Computed values

| Compound | Case | Method | Remark | log10 k at 100 °C (high-pressure limit, k in cm³ molecule⁻¹ s⁻¹) | log10 k at 200 °C (high-pressure limit, k in cm³ molecule⁻¹ s⁻¹) | log10 k at 300 °C (high-pressure limit, k in cm³ molecule⁻¹ s⁻¹) | log10 k at 400 °C (high-pressure limit, k in cm³ molecule⁻¹ s⁻¹) |
|---|---|---|---|---|---|---|---|
| gas-phase abstraction Rh(acac)(cod) + H → Rh(CH3C(O)CHC(CH2)O)(cod) + H2 | acac: acetylacetonate, cod: 1,5-cyclooctadiene | transition-state theory with Eckart tunneling on ωB97M-V//ωB97X-D3(BJ) | not checked against measurements | -14.8 | -14.0 | -13.4 | -13.0 |
| gas-phase reaction CH3CH2SH + Si(NH2)(OSiH3)3 → NH3 + Si(OSiH3)3(SCH2CH3) | second reactant: a molecular model of an amino group on oxide; surface modeled: silicon oxynitride | transition-state theory with Eckart tunneling on r²SCAN-D4//ωB97X-D3(BJ) | not checked against measurements | -30.9 | -28.1 | -26.2 | -24.8 |
| the gas-phase protolysis MoH2Cp2 + N2H4 → MoH(NH2NH)Cp2 + H2 | - | transition-state theory with Eckart tunneling on r²SCAN-D4//ωB97X-D3(BJ) | the same calculation in ωB97M-V missed its lab check on rates; one step's saddle wasn't found in DFT | -49.1 | -41.8 | -36.9 | -33.5 |
| exchange reaction MoF6(g) + AlCl3(g) → MoClF5(g) + AlCl2F(g) | - | transition-state theory with Eckart tunneling on CCSD(T)//ωB97X-D3(BJ) (ωB97X-V for some structures) | not checked against measurements; overstated, as the saddle lies below the reactants; its basis overbinds saddles with such heavy atoms, so the barrier is probably too low | -13.8 | -13.9 | -14.0 | -14.0 |